DFT results

Formula; Space group; Theory; Result; experiment
RbTl3Np2Se6; C2/m; r2SCAN+rVV10; splitting between the top valence band and the next same-spin band 0.10 eV; -
W2MoSe6; P3m1; r2SCAN+rVV10 shifted to the HSE06 gap; "ordinary index no at 589 nm (E ⊥ c) 4.67; n (E ∥ c, λ = 589 nm) 3.19"; -
W3MoTe2Se6; P-6m2; r2SCAN+rVV10; "elastic shear modulus 35.9 GPa; Young's modulus 86.5 GPa; Poisson's ratio 0.21; ρ_calc 8.73 g/cm³; inverse volume compressibility 37.9 GPa; elastic anisotropy (universal index) 3.8"; -
MgZnZrO4; Imma; DFT-r2SCAN; "electron effective mass me* along the a direction 0.45 mₑ; b-axis electron effective mass 0.55 mₑ; electron effective mass along c 0.57 mₑ"; -
La3CuSiSe7; P6_3; r2SCAN+rVV10; "elastic shear modulus 31.3 GPa; Young's modulus 79.8 GPa; Poisson's ratio 0.28; ρ_calc 5.81 g/cm³; inverse volume compressibility 59.3 GPa; elastic anisotropy (universal index) 0.03"; density 5.836 g/cm³ (hexagonal, calculated from X-ray cell)
La6Sn3N2; I4/mmm; DFT-r2SCAN; "NN La–N separation 2.34 Å; NN La–Sn separation 3.36 Å"; -
C13H17BrO5S; P2_1; r2SCAN+rVV10; volume per atom 10 A^3/atom; -
SrBeZr2N4; Cmcm; r2SCAN shifted to the HSE06 gap; "refractive index na at 589 nm 3.22; refractive index for 589 nm light polarised parallel to the b-axis 2.91; n (E ∥ c, λ = 589 nm) 2.89"; -